Calculated properties

Q: What does DFT (r2SCAN) give for Ti3TaWC5 in R3m?
A: The DOS within ~0.4 eV of EF is 0.283 states/eV per atom.

Q: What does AM05 give for tetragonal Sr3Mg2(101) in P4/mmm, tetragonal (12.3 Å thin film)?
A: The surface energy is 0.72 J m-2.

Q: What does DFT (r2SCAN) give for trigonal RbHgTlCl6(11-20) in P312, trigonal (13.6 Å thin film) (remark: doubtful: it includes the strain energy of another functional's geometry)?
A: The surface energy is 0.11 J m-2.

Task: estimate the DFT-LDA result for monoclinic InSe in Cm, monoclinic.
Answer: cell volume per atom 28.5 Å³/atom

Q: What does DFT (r2SCAN) give for the (101) surface of Hf4Ru5Sn in P4/mmm (9.5 Å film)?
A: The theoretical energy gap is 0.00 eV.

Task: estimate the DFT (PBEsol) result for orthorhombic InAl4P4Sb in Imm2, orthorhombic.
Answer: cell volume per atom 22.9 Å³/atom

Task: estimate the hybrid DFT (HSE06) result for a neutral hydrogen interstitial defect in orthorhombic Ti5Ge3 in Fmmm, orthorhombic (titanium-rich, 32 atoms/cell) (remark: doubtful: it includes the strain energy of another functional's geometry).
Answer: E_f -1.18 eV

Q: What does DFT (r2SCAN) give for the (110) surface of Sc8PdCu2 in C2/m (4.5 Å film)?
A: The mean nearest-neighbour distance is 2.598 Å, the film thickness t from the outermost nuclear positions is 3.435 Å and the shortest nearest-neighbor distance is 2.494 Å.

Task: estimate the DFT (r2SCAN) result for a hafnium substitutional on gallium in wurtzite GaAs (with 4.17% hafnium) (remark: doubtful).
Answer: cell spin magnetic moment 0.500 μ_B and largest atomic spin magnetic moment 0.148 μ_B

Task: estimate the TM result for Ca4RhAg3 in R-3m.
Answer: DOS within ~0.2 eV of EF 0.472 states/eV per atom

Task: estimate the r2SCAN+rVV10+SOC result for tetragonal Y3PSb2(100) in I4/mmm, tetragonal (10.5 Å thin film).
Answer: vacuum work function 3.91 eV

Q: What does DFT (r2SCAN) give for rhombohedral Na2HfI6 in R-3, rhombohedral (remark: doubtful)?
A: The electron effective mass m* is 1.64 mₑ.

Q: What does PBEsol+D3(BJ) give for the (100) surface of Ca2MgSe3 in Immm (6.1 Å film)?
A: The electron affinity is 3.72 eV.

Q: What does DFT (r2SCAN) give for Fr5Br4I in Immm?
A: The cell volume per atom is 54.2 Å³/atom.

Task: estimate the hybrid DFT (HSE06) result for the neutral sulfur vacancy in orthorhombic Zn3SSeTe in Imm2, orthorhombic (30-site supercell, all Δμ = 0 relative to the elemental phases) (remark: doubtful: it includes the strain energy of another functional's geometry).
Answer: E_f 3.81 eV

Q: What does DFT (PBEsol) give for cubic K2NaIrH6(110) in Fm-3m, cubic (5.7 Å thin film)?
A: The surface energy is 0.43 J m-2.